Calculated properties

compound & symmetry & case & theory & result \\
\hline
tetragonal CsO$_{2}$ & - & (001) in-plane biaxial strain of -1% & SevenNet-l3i5 (machine-learned potential) & energy relative to the unstrained cell 0.714 meV/atom; mean in-plane stress, positive in tension -0.479 GPa \\
SnSi4Ge5 & Cm & -3% uniaxial strain along [001] & r2SCAN & volume 22 Å³ per atom \\